First-principles data

GeMn2PrSi (space group I4mm, #107) by SevenNet-0 (machine-learned potential) -> formation energy -0.5 eV per atom
Au2Mg2Y (space group I4/mmm, #139) by PET-MAD-S 1.6 (machine-learned potential) -> formation energy -0.7 eV per atom
C2MoN2Ti3 (space group Cmmm, #65) by r²SCAN+SOC -> formation energy -1.2 eV per atom
CuLuOS (space group Cmme, #67) by SevenNet-0 (machine-learned potential) -> formation energy -2.0 eV per atom
MgSn2 (space group R-3m) by r2SCAN -> formation energy 0.0 eV per atom
Hf2NiZr (space group P4/mmm, #123) by SevenNet-0 (machine-learned potential) -> formation energy -0.2 eV per atom
C4HfMo2Si (space group P3m1, #156) by SevenNet-l3i5 (machine-learned potential) (remark: doubtful: it relaxed to a cell whose proportions differ from the given one's by over 8%) -> formation energy 0.2 eV per atom
NbRuNiAl (space group I-4m2) by r²SCAN-L -> formation energy -0.5 eV per atom